Computed values

Formula	Symmetry	Case	Theory	Remark	Result
rhombohedral ZnInGaO4	#160	Pt substitutional on Ga, ordered cell, charge-neutral, 1 unpaired e⁻, isotropic average	PBEsol (partly with r2SCAN force constants) + T-matrix and Boltzmann transport	the same calculation in r2SCAN missed its lab check; leaves out scattering by the defect's spin or reorientation; the real, disordered material conducts heat much less well	defect density required to reduce the lattice thermal conductivity by 10% at 300 K 1.1e+19 cm⁻³; defect density required to reduce the lattice thermal conductivity by 50% at 300 K 2.5e+20 cm⁻³
BN	F-43m	interstitial Zn, neutral	r2SCAN + T-matrix and Boltzmann transport	this method missed its lab check	defect density required to reduce the lattice thermal conductivity by 10% at 300 K 1.6e+18 cm⁻³; defect density required to reduce the lattice thermal conductivity by 50% at 300 K 2.6e+19 cm⁻³
β-Si3N4	#176	K substitutional on Si, K relaxed into a vacancy–K_i-like complex with q = -3, phonon–electron scattering omitted, directional avg.	PBEsol (partly with r2SCAN force constants) + T-matrix and Boltzmann transport	the same calculation in r2SCAN missed its lab check on dopants that give free carriers; the defect's scattering is probably a little low; this method makes the pure crystal's conductivity far too high; a defect's relative effect may be much too large; rough, as a distortion around the defect is nearly unstable	defect density required to reduce the lattice thermal conductivity by 10% at 300 K 4.3e+18 cm⁻³; defect density required to reduce the lattice thermal conductivity by 50% at 300 K 5.4e+19 cm⁻³
monoclinic Ga2O3	-	Cr substitutional on Ga, octahedrally coordinated Ga site, +1 charge state, spin with 2 unpaired electrons, without carrier scattering, averaged over crystal directions	PBEsol (partly with r2SCAN force constants) + T-matrix and Boltzmann transport	the same calculation in r2SCAN missed its lab check on dopants that give free carriers; the defect's scattering is probably a little low; leaves out scattering by the defect's spin or reorientation; the change in the bonds probably reaches beyond the atoms calculated; sensitive to a small gap between the defect's levels	defect density required to reduce the lattice thermal conductivity by 10% at 300 K 9.8e+19 cm⁻³
cubic In2O3	-	Bi substitutional on In, C2 site of the In sublattice, net charge +2, ignoring scattering by free electrons and holes	r2SCAN + T-matrix and Boltzmann transport	this method missed its lab check on dopants that give free carriers; the defect's scattering is probably a little low	defect density required to reduce the lattice thermal conductivity by 10% at 300 K 1.2e+20 cm⁻³
GaSb-I	-	Al at an interstitial site, q = +1, without phonon-carrier scattering	PBEsol (partly with r2SCAN force constants) + T-matrix and Boltzmann transport	the same calculation in r2SCAN missed its lab check on dopants that give free carriers; the defect's scattering is probably a little low; from a small supercell, whose images affect the defect strongly; the host's gap nearly or wholly closes in this functional	defect density required to reduce the lattice thermal conductivity by 10% at 300 K 1.2e+19 cm⁻³; defect density required to reduce the lattice thermal conductivity by 50% at 300 K 2e+20 cm⁻³
c-Si	-	substitutional Se dopant, uncharged	r2SCAN + T-matrix and Boltzmann transport	this method missed its lab check; rough, as its electronic state depends on the k-points; sensitive to a small gap between the defect's levels	defect density required to reduce the lattice thermal conductivity by 10% at 300 K 3e+18 cm⁻³; defect density required to reduce the lattice thermal conductivity by 50% at 300 K 5.7e+19 cm⁻³
zinc-blende InAs	#216	Sn substitutional on As, +1 charge state with 2 unpaired e⁻, excluding scattering by free carriers	PBEsol (partly with r2SCAN force constants) + T-matrix and Boltzmann transport	the same calculation in r2SCAN missed its lab check on dopants that give free carriers; the defect's scattering is probably a little low; leaves out scattering by the defect's spin or reorientation; rough, as its electronic state depends on the k-points; the host's gap nearly or wholly closes in this functional	defect density required to reduce the lattice thermal conductivity by 10% at 300 K 6.2e+18 cm⁻³; defect density required to reduce the lattice thermal conductivity by 50% at 300 K 1.3e+20 cm⁻³
wurtzite ZnO	-	Mg at an interstitial site, defects of charge +2, no scattering by free electrons or holes, mean over crystal directions	HSE06 (partly with r2SCAN force constants) + T-matrix and Boltzmann transport	the same calculation in r2SCAN missed its lab check on dopants that give free carriers; the defect's scattering is probably a little low; rough, as an atom is too loosely held to be harmonic	defect density required to reduce the lattice thermal conductivity by 10% at 300 K 9.3e+18 cm⁻³; defect density required to reduce the lattice thermal conductivity by 50% at 300 K 1.2e+20 cm⁻³
zinc-blende BP	F-43m	interstitial Ti, charge +1, 3 unpaired electrons, no free-carrier scattering	PBEsol (partly with r2SCAN force constants) + T-matrix and Boltzmann transport	the same calculation in r2SCAN missed its lab check on dopants that give free carriers; leaves out scattering by the defect's spin or reorientation	defect density required to reduce the lattice thermal conductivity by 10% at 300 K 3.9e+18 cm⁻³; defect density required to reduce the lattice thermal conductivity by 50% at 300 K 5.2e+19 cm⁻³
4H-SiC	P63mc	Mn on C's site, 4H polytype, quasi-cubic (k) C site, charge +1, 2 unpaired electrons, Mn relaxed off the site, like an interstitial beside a vacancy, no free-carrier scattering, averaged over directions	PBEsol (partly with r2SCAN force constants) + T-matrix and Boltzmann transport	the same calculation in r2SCAN missed its lab check on dopants that give free carriers; the defect's scattering is probably a little low; leaves out scattering by the defect's spin or reorientation; from a small supercell, whose images affect the defect strongly	defect density required to reduce the lattice thermal conductivity by 10% at 300 K 1.4e+18 cm⁻³; defect density required to reduce the lattice thermal conductivity by 50% at 300 K 3e+19 cm⁻³
C	Fd-3m	interstitial Cu, neutral, 1 unpaired electron	r2SCAN + T-matrix and Boltzmann transport	this method missed its lab check; leaves out scattering by the defect's spin or reorientation; rough, as its electronic state depends on the k-points; rough, as an atom is too loosely held to be harmonic; the force constants are rough	defect density required to reduce the lattice thermal conductivity by 10% at 300 K 9.9e+17 cm⁻³; defect density required to reduce the lattice thermal conductivity by 50% at 300 K 1.2e+19 cm⁻³
wurtzite BeO	P63mc	P on Be's site, charge +1, no free-carrier scattering, averaged over directions	r2SCAN + T-matrix and Boltzmann transport	this method missed its lab check on dopants that give free carriers; the defect's scattering is probably a little low	defect density required to reduce the lattice thermal conductivity by 10% at 300 K 4e+18 cm⁻³; defect density required to reduce the lattice thermal conductivity by 50% at 300 K 4.3e+19 cm⁻³
zinc-blende GeSi	#216	Au substitutional on Ge, modeled as ordered, charge state q = +1, no phonon scattering by electrons or holes	r2SCAN + T-matrix and Boltzmann transport	this method missed its lab check on dopants that give free carriers; rough, as its electronic state depends on the k-points; the real, disordered material conducts heat much less well	defect density required to reduce the lattice thermal conductivity by 10% at 300 K 3.3e+17 cm⁻³; defect density required to reduce the lattice thermal conductivity by 50% at 300 K 7.7e+18 cm⁻³
monoclinic HfO2	P21/c	Cu on Hf's site, charge -2, 1 unpaired electron, Cu relaxed off the site, no free-carrier scattering, averaged over directions	PBEsol (partly with r2SCAN force constants) + T-matrix and Boltzmann transport	the same calculation in r2SCAN missed its lab check on dopants that give free carriers; the defect's scattering is probably a little low; leaves out scattering by the defect's spin or reorientation; the host's anharmonic force constants fit less well than usual	defect density required to reduce the lattice thermal conductivity by 10% at 300 K 3.3e+19 cm⁻³; defect density required to reduce the lattice thermal conductivity by 50% at 300 K 4.9e+20 cm⁻³
alpha-Al2O3	R-3c	interstitial Mn, charge +3, 2 unpaired electrons, no free-carrier scattering, averaged over directions	r2SCAN + T-matrix and Boltzmann transport	this method missed its lab check on dopants that give free carriers; the defect's scattering is probably a little low; leaves out scattering by the defect's spin or reorientation	defect density required to reduce the lattice thermal conductivity by 10% at 300 K 2.4e+19 cm⁻³; defect density required to reduce the lattice thermal conductivity by 50% at 300 K 3.7e+20 cm⁻³
zinc-blende GaAs	#216	Ta substitutional on Ga, q = +1, 1 unpaired spin, without phonon-carrier scattering	HSE06 (partly with r2SCAN force constants) + T-matrix and Boltzmann transport	the same calculation in r2SCAN missed its lab check on dopants that give free carriers; the defect's scattering is probably a little low; leaves out scattering by the defect's spin or reorientation; from a small supercell, whose images affect the defect strongly; rough, as its distortion may be an artifact of one k-point; the force constants are rough	defect density required to reduce the lattice thermal conductivity by 10% at 300 K 4.9e+18 cm⁻³; defect density required to reduce the lattice thermal conductivity by 50% at 300 K 9.1e+19 cm⁻³